Simulation summary

r2SCAN meta-GGA run on orthorhombic Ca2AgGa3Al4 (C222), Ge_Ga center (4-fold site), substituted fraction x = 1/9 finished: cell parameter a = 6.030 Å, b lattice parameter = 6.022 Å, unit cell dimension c = 11.02 Å, average distance from the impurity site to the 4 nearest atoms = 2.596 Å, change in cell volume per atom = 0.239 %
SevenNet-l3i5 (machine-learned potential) run on monoclinic YSc2Te4(001) slab (C2/m), d_slab = 6.4 Å finished: E_surf = 0.84 J/m^2
r2SCAN meta-GGA run on monoclinic Ti2Rh2ZnCu (C2/m) (remark: doubtful: the cell and its end members may not have kept one structure) finished: energy relative to the composition-weighted average of TiRhZn and TiRhCu in their Cmcm forms = -5.657 meV atom⁻¹
r2SCAN meta-GGA run on tetragonal VRh3Ga2(110) slab (P4/mmm), d_slab = 6.0 Å finished: E_surf = 1.90 J/m^2
HSE06 hybrid DFT run on tetragonal Zr2GaSb3 (P-4m2), Zn_Ga center, substituted fraction x = 1/4 finished: near-Fermi-level density of states (DOS, window half-width ≈ 0.4 eV) = 0.318 states/eV per atom
HSE06 hybrid DFT run on triclinic Hf2Ti2N3 (P-1), Hf_Ti (q = 0) center, 35-site supercell, all Δμ = 0 relative to the elemental phases (remark: doubtful: it includes the strain energy of another functional's geometry) finished: E_f = 0.68 eV
HSE06 hybrid DFT run on orthorhombic K2LiInAs2(110) slab (Cmce), d_slab = 14.8 Å finished: E_vac − E_CBM = 2.61 eV
DFT-LDA run on monoclinic In2SSe2 (C2/m), 2D sheet, 2 layers thick finished: computed bandgap = 1.23 eV